| Compound | Symmetry | System | Method | Remark | Result |
|---|---|---|---|---|---|
| In3Ga3As2P4 | Pmm2 | - | DFT-r2SCAN | without LO-TO splitting | top optical phonon 356 cm⁻¹ |
| 1T-vanadium ditelluride | - | - | HSE06+D3(BJ) | - | density of states within about 0.4 eV of the Fermi level 0.380 states/eV per atom; spin polarisation near the Fermi level 38.76 %; largest spin moment on one atom 1.841 μB |
| ordered Hg0.8Cd0.2Se0.2Te0.8 | R3m | +3.6% shear strain between [11-20] and [0001] | PET-OMat-S+D3(BJ) (machine-learned potential) | without LO-TO splitting | top optical phonon 159 cm⁻¹ |
| Sr2SeS2 | C2/m | on the lattice of Ba2SeS2 | DFT-HSE06 | - | calculated band gap 2.07 eV |
| Ba2AuP | R3m | - | LC-ωPBE | doubtful: it includes the strain energy of another functional's geometry | energy relative to the Fm-3m structure 9.41 meV/atom |
| Sc9Ni2Pd | Immm | - | HSE12s | - | density of states within about 0.4 eV of the Fermi level 0.793 states/eV per atom; energy of mixing from Sc3Ni and Sc3Pd in the Immm structure 5.416 meV/atom |
| YLuO3 | R32 | on the lattice of YScO3 | DFT-HSE06 | - | calculated band gap 6.18 eV |
| ordered Ba0.25Sr0.5Ca0.25Te | P2/m | +1% biaxial strain in the (100) plane | DFT-PBEsol | - | volume 36.7 Å³ per atom |
| Hf3Zr2TiAu3Cu3 | Cmm2 | - | vdW-DF-cx | doubtful: it includes the strain energy of another functional's geometry | energy of mixing from HfTiAuCu and HfZrAuCu in the P4mm structure 8.817 meV/atom |
| KGeAs | P63mc | - | HSEsol | - | calculated band gap 0.79 eV |
| ordered Cs2Te0.5Se0.5 | P4/mmm | - | DFT-HSE06 | - | mean electron mass 0.33 electron masses |
| InAl2P2As | Imm2 | - | PBEsol+D3(BJ) | - | calculated smallest direct gap 1.149 eV |
| Al4NAs2Sb | I-4 | - | HISS+SOC | - | calculated smallest direct gap 1.030 eV |
| AgZnSn | F-43m | - | DFT-PBEsol | - | lowest optical phonon at the zone centre (negative if imaginary) 104.5 cm⁻¹ |
| Hf3ZrN | Pm-3m | - | DFT-PBEsol | - | Drude plasma energy (mean over directions) 4.555 eV; resistivity times mean free path, ρλ (mean over directions) 10.25 10⁻¹⁶ Ω m²; Poisson's ratio (Hill average) 0.270; longitudinal speed of sound in a polycrystal 4.710 km/s; transverse speed of sound in a polycrystal 2.643 km/s; elastic Debye temperature 335.1 K |
| Ni2Co3Pd | P-6m2 | - | DFT-r2SCAN | - | lattice constant a 2.547 Å; lattice constant c 12.28 Å; density 9.644 g/cm³; mean distance to the nearest neighbour 2.471 Å; shortest distance from Co to its first shell of neighbours 2.455 Å; longest distance from Co to its first shell of neighbours 2.649 Å |